orthorhombic Ac3AgS2(101) (Cmcm, #63) by r2SCAN+rVV10 → electron work function 2.45 eV
trigonal ScFeOs2Al2(01-12) (P-3m1, #164) by r²SCAN → surface energy γ 2.00 J m-2